## anatase-type tin dioxide (space group I41/amd), biaxial ε∥ = -4.5%, (100) plane
DFT-PBE results
remark: doubtful
reciprocal of the direction-averaged inverse hole effective mass: 2.373 m_e

## silicon carbide (space group Pmma)
DFT-PBEsol results
electronic DOS in a window of about ±0.2 eV centered on the Fermi energy: 0.236 states/eV per atom
⟨vF⟩: 7.411 10⁵ m/s

## In2PAs (space group Cm)
PBE+D3(BJ) results
volume: 27.2 Å^3/atom

## Ta3VO10 (space group Pm)
DFT-PBE results
minimum first-shell coordination distance d_min of O: 1.608 Å
maximum first-shell O–neighbour separation r_max: 2.205 Å

## WMoSe4 (space group C2/m), -3% uniaxial strain along [010]
PBE+D3(BJ) results
remark: doubtful
conduction-band effective mass: 0.46 m_e

## cadmium tellurate (space group F-43m), 1.5 GPa
DFT (r2SCAN) results
conduction-band effective mass: 0.35 m_e

## BeZn3Te4 (space group P3m1)
hybrid DFT (HSE06) results
calculated energy band gap: 2.54 eV

## AuCr2GaO4 (space group C2/m), +1% biaxial strain in the (001) plane
DFT-PBEsol results
remark: not the ground state
maximum first-shell O–neighbour separation r_max: 2.150 Å
εzz (z normal to the (001) plane): -0.972 %

## L21 VFe2Al
DFT-PBEsol results
volume: 11.2 Å^3/atom

## CuPt-ordered InGaP2, same cell size and shape as InAlP2
DFT-PBEsol results
reciprocal of the direction-averaged inverse hole effective mass: 0.156 m_e

## Sn2PbSi (space group Pmm2)
DFT-PBE results
volume: 33.5 Å^3/atom

## In4Ga4SSe7 (space group Pm)
rev-vdW-DF2 results
ΔHf: -0.52 eV per atom

## Nb2CN (space group C2/m), +1.5% uniaxial strain along [100]
DFT (r2SCAN) results
unit-cell edge length a: 13.92 Å
b lattice parameter: 3.141 Å
unit-cell edge length c: 6.305 Å
density ρ: 7.879 g/cc
average nearest-neighbour interatomic distance: 2.182 Å
minimum first-shell coordination distance d_min of N: 2.147 Å

## KLiH2O2 (space group Pm)
DFT-PBEsol results
volume: 12.5 Å^3/atom

## HfWTi2Si4 (space group Pm), +2% strain applied along the [010] axis
SCAN results
electronic DOS in a window of about ±0.2 eV centered on the Fermi energy: 0.579 states/eV per atom

## anti-NiAs-type niobium nitride, biaxial ε∥ = +2%, (0001) plane
DFT (r2SCAN) results
lowest zone-center optical phonon frequency (negative if imaginary): 155.3 1/cm

## Hf3TiSe4Te4, nanosheet, same cell size and shape as Hf3ZrSe4Te4
rSCAN results
remark: doubtful
work function Φ: 5.00 eV

## YTlO3 (space group R32)
r²SCAN+D3(BJ) results
conduction-band effective mass: 0.29 m_e

## NbMoCN (space group R3m), biaxial ε∥ = -2%, (0001) plane
DFT-PBE results
volume: 10.7 Å^3/atom

## Ge3SiO8 (space group C2/m), -0.8% strain applied along the [001] axis
rigid-ion Morse (force field) results
volume: 9.1 Å^3/atom

## MgHgAl4O8 (space group F-43m)
DFT-PBEsol results
density ρ: 5.333 g/cc
average nearest-neighbour interatomic distance: 1.951 Å
unit-cell edge length a: 8.310 Å
mean bond length between the Hg site and its 4 nearest neighbours: 2.113 Å

## elpasolite Rb2NaScF6
DFT (r2SCAN) results
ΔHf: -3.61 eV per atom

## VTa2NbO8 (space group Cmmm)
DFT-PBEsol results
ΔHf: -2.68 eV per atom

## MnCoNi2 (space group Pmm2)
DFT-PBEsol results
remark: doubtful
magnetization M: 1.09 μB/atom